Computed values

[WC] B3CGa4V8 (R3m, #160) (remark: doubtful: it includes the strain energy of another functional's geometry): E_mix (ref. V2GaC and V2GaB, both R3m) = -8.131 meV/atom